Computed values

Task: estimate the DFT-PBE result for a neutral interstitial Li atom (Li<sub>i</sub>) in ScGaO<sub>3</sub> (R3c) (40-atom cell, μ<sub>i</sub> = μ<sub>i</sub>(pure element)) (remark: doubtful: it includes the strain energy of another functional's geometry).
Answer: formation energy 1.4 eV

Q: What does PET-MAD-S 1.6 (machine-learned potential) give for a neutral Mg-on-Zn antisite (Mg<sub>Zn</sub>) (site 2 of 2) in MgZnO<sub>2</sub> (P3m1) (32-atom cell, μ<sub>i</sub> = μ<sub>i</sub>(pure element))?
A: The formation energy is -2.4 eV.

Q: What does DFT-PBEsol give for a neutral Re interstitial in hcp Re (P63/mmc) (48-atom cell, from the pure elements)?
A: The formation energy is 7.1 eV.

Q: What does PBE+D3 give for a neutral interstitial Li atom (Li<sub>i</sub>) in β-Sn<sub>3</sub>N<sub>4</sub> (28-atom host supercell, N-rich regime) (remark: doubtful: it includes the strain energy of another functional's geometry)?
A: The formation energy is -1.4 eV.